Simulation summary

| formula | space group | case | theory | remark | result |
|---|---|---|---|---|---|
| Cu2Ge | Fm-3m | - | DFT-r2SCAN | - | volume 14.8 Å³/atom |
| C7H6N4O | P-1 | - | r²SCAN+D4 | - | hole mass (harmonic mean over directions) 4.798 m_e |
| Al2Fe3Ti | P4/mmm | (001)-plane biaxial strain: -2.4% | PET-OMat-S (machine-learned potential) | - | volume 12.0 Å³/atom |
| Sn2Ir | Fm-3m | - | DFT (LDA) | - | density of states within about 0.2 eV of the Fermi level 0.462 states/eV per atom; mean Fermi velocity 7.298 10⁵ m/s |
| VMo3 | Fm-3m | - | optB86b-vdW | - | lowest optical phonon at the zone centre (negative if imaginary) 221.2 cm⁻¹; reflectance at 589 nm 61.85 %; refractive index at 589 nm 3.981; extinction coefficient at 589 nm 4.115; refractive index at 193 nm 0.664; extinction coefficient at 193 nm 2.985 |
| ScCaSb2 | I4/mmm | (001)-plane biaxial strain: +1.2% | PET-OMat-S (machine-learned potential) | - | volume 29.1 Å³/atom |
| CdNbI4 | C2/m | using the VCdI4 cell parameters | r²SCAN+D3(BJ) | doubtful: a missing or small moment may come from starting with too little spin, or none | density of states within about 0.2 eV of the Fermi level 1.035 states/eV per atom |
| TcCsF6 | R-3m | - | DFT-r2SCAN | - | density of states within about 0.2 eV of the Fermi level 1.936 states/eV per atom |